{"formula": "Hf2SSe3", "sg": "P2/m", "xc": "PET-OMat-S+D3(BJ) (machine-learned potential)", "bulk modulus [GPa]": 38}